Computed values

- (101)-oriented alpha-cristobalite SiO2 with 4.9 Q3 Si-OH surface sites per nm², band of the O-H stretch of hydrogen-bonded OH bonded to Si (one mode per cell) at the reacting site after the step O-MoOCl3* + H2O → O-MoOCl2(OH)* + HCl (earlier: MoOCl4 binds at O-H and loses Cl as HCl), 1.6 nm² surface cell: PBEsol (remark: such values missed their lab check in r2SCAN+rVV10; the product may have lower forms) harmonic frequency 3257 cm^-1